{"formula": "OsRuAs₄ (osmium ruthenium arsenide)", "sg": "#10", "case": "(110) surface plane, 10.6-Å-thick slab", "xc": "DFT (r2SCAN)", "remark": "doubtful: it includes the strain energy of another functional's geometry", "E_surf [J/m2]": 1.43}
{"formula": "SrB6", "sg": "Pm-3m", "case": "(110) surface, 5.9 Å film", "xc": "DFT (r2SCAN)", "E_surf [J/m2]": 2.94}
{"formula": "(001) monoclinic zirconium dioxide surface", "sg": "#14", "case": "10.4-Å-thick slab", "expt.": "ZrO2 (monoclinic, P21/c): mean surface energy = 2.9 J/m² (surface enthalpy, hydrated surface, averaged over facets, calorimetry on nanoparticles)", "xc": "LAK", "remark": "doubtful: it includes the strain energy of another functional's geometry", "E_surf [J/m2]": 1.42}
{"formula": "(101̄1) ilmenite-type sodium niobate surface", "sg": "#148", "case": "4.4-Å-thick slab", "xc": "DFT-PBEsol", "E_surf [J/m2]": 0.65}